DFT (r2SCAN) gives interstitial H near the interface of Al2O3 on cation-terminated In0.5Ga0.5As(001) (0.1 Å into the amorphous Al2O3 from interface 1, the upper cation-terminated (001) face of In0.5Ga0.5As against Al2O3, bonded to 1 O at charge +1, bonded to 1 O at charge -1) (remark: one site in one model; one charge is only metastable; the H stays a proton, with its electrons on the stack's own atoms; the same calculation in HSE06 missed its lab check) an ε(0/-1) − E_VBM, In0.5Ga0.5As of 0.66 eV.